DFT results

PBE0@PBE run on Al2GeSiO7 (space group Cm) finished: calculated band gap = 6.47 eV
r2SCAN meta-GGA run on ordered CdSe0.5Te0.5 (space group P3m1, #156), (11-20) surface plane, 4.4 Å film finished: calculated band gap = 2.58 eV
DFT (PBE) run on niobium, film, in (001) orientation,, about 12 Å thick, with Fe for the outermost Nb finished: calculated band gap = 0.00 eV
PBE0@PBE run on tetragonal silicon disulfide (space group I-42d, #122) finished: calculated band gap = 4.52 eV
GW (G₀W₀@PBE) run on ordered Ba0.5Sr0.5TiO3 (space group Fm-3m, #225) finished: calculated band gap = 3.17 eV [measured: Ba0.5Sr0.5TiO3 (alloy, Pm-3m): optical gap = 3.05 eV (film, spin-coated at 5500 rpm on Si, annealed at 850 C, Tauc plot from reflectance)]
HSE06@PBE run on Ruddlesden-Popper barium orthostannate finished: calculated band gap = 4.75 eV
HSE06@PBE run on CsGeBr3 (space group I4/mcm) finished: calculated band gap = 1.30 eV
DFT (PBE) run on Ni3Te2 (space group P21/m, #11) finished: calculated band gap = 0.00 eV